DFT results

[DFT (r2SCAN)] GeSi (P-3m1, #164), (11-21) surface: surface energy = 1.3 J/m2
[DFT (r2SCAN)] kesterite SnBeCu2S4, (110) surface: surface energy = 0.9 J/m2